Computed values

DFT (r2SCAN) gives Zr<sub>4</sub>YO<sub>9</sub> (space group P1, no. 1) (10 GPa) a lowest optical-branch frequency at the BZ center (negative for an imaginary mode) of 117.1 1/cm.
hybrid DFT (HSE06) predicts that PdV<sub>5</sub> (space group Cmmm, no. 65) (uniaxial strain ∥ [001]: -0.75%) has a lowest optical-branch frequency at the BZ center (negative for an imaginary mode) of 150.3 1/cm.
rVV10 gives ZrTeHBr (space group R3m) a lowest optical-branch frequency at the BZ center (negative for an imaginary mode) of 100.7 1/cm.
DFT (r2SCAN) predicts that ZnPbSe<sub>2</sub> (space group Cm, no. 8) (same cell size and shape as CdZnSe<sub>2</sub>) has a lowest optical-branch frequency at the BZ center (negative for an imaginary mode) of 39.83 1/cm.
DFT (r2SCAN) gives Cu2Hg2Ga2TeS5 (space group P1) a lowest optical-branch frequency at the BZ center (negative for an imaginary mode) of 31.78 1/cm.
MACE-MPA-0 (machine-learned potential) gives AgNi<sub>2</sub>Cr (space group P4/mmm, no. 123) (10 GPa) a lowest optical-branch frequency at the BZ center (negative for an imaginary mode) of 104.2 1/cm.
SG4 predicts that KNa<sub>2</sub>PS<sub>4</sub> (space group I-42m, no. 121) (same cell size and shape as Na<sub>2</sub>TlPS<sub>4</sub>) has a lowest optical-branch frequency at the BZ center (negative for an imaginary mode) of 58.14 1/cm, a direction-averaged optical dielectric constant of 3.701, a mean long-wavelength refractive index of 1.924 and a birefringence (n<sub>e</sub> − n<sub>o</sub>) of -0.003.
r2SCAN+rVV10 predicts that SnSb<sub>2</sub>Te<sub>4</sub> (space group R-3m, no. 166) (uniaxial strain ∥ [1-100]: -1.5%) has a lowest optical-branch frequency at the BZ center (negative for an imaginary mode) of 33.24 1/cm.